Calculations on the gas-phase protolysis SiF(CH3)3 + HF → SiF2(CH3)2 + CH4 with ωB97X-D3(BJ) yield a Si-C distance (reacting bond in the first reactant) of 1.86 Å, a Si-C Mayer bond order (reacting bond in the first reactant) of 1.13, a Hirshfeld charge on the Si in the first reactant of 0.45 e, a H-F distance (reacting bond in the second reactant) of 0.93 Å and a H-F Mayer bond order (reacting bond in the second reactant) of 0.97.
With ωB97X-D3(BJ), we obtain for the product complex of the gas-phase ligand exchange Pt(CH3)2(cod) + SiCl4 → Pt(CH3)(cod)Cl + SiCl3CH3 (singlet; cod: 1,5-cyclooctadiene) a Si-C distance (bond that the reaction forms) of 1.83 Å and a Si-C Mayer bond order (bond that the reaction forms) of 1.21.
With B3LYP-D4/C-PCM, we obtain for the intermediate in the aqueous cleavage of the Si-C bond of SiF3-CH2CH2SiH3 (a cluster model of SiC or SiCO) by acid hydrolysis with H3O⁺ (3 further explicit waters, etchant at 1 mol/L, associative path; at this point: adduct) a Si-C distance (bond to the leaving group) of 1.860 Å, a Si-O distance (new bond) of 2.011 Å and an angle between the new bond and the bond to the leaving group of 92 degrees.
Calculations on the intermediate in the aqueous cleavage of the Si-C bond of SiF3-C2H5 (a cluster model of a low-k film, as made or after a plasma) by acid hydrolysis with H3O⁺ (3 further explicit waters, etchant at 1 mol/L, associative path; at this point: adduct) with B3LYP-D4/C-PCM yield a Si-C distance (bond to the leaving group) of 1.860 Å, a Si-O distance (new bond) of 2.016 Å and an angle between the new bond and the bond to the leaving group of 89 degrees.